{"formula": "HfSn3S3Se5", "sg": "P3m1", "case": "+1% uniaxial strain along [11-20]", "xc": "HSE06+D3(BJ)", "computed VBM–CBM gap [eV]": 1.07}
{"formula": "Be2ZnCdS4", "sg": "Pm", "xc": "sX-LDA", "computed VBM–CBM gap [eV]": 3.07}